Calculated properties

formula & symmetry & system & method & nearest-neighbour H–Te distance, charge state +1 [Å] & nearest-neighbour H–Sb distance, charge state -1 [Å] \\
\hline
Bi3SbTe6 & R-3m & interstitial H, an ordered alloy & DD-RSH-CAM & 1.75 & 1.72 \\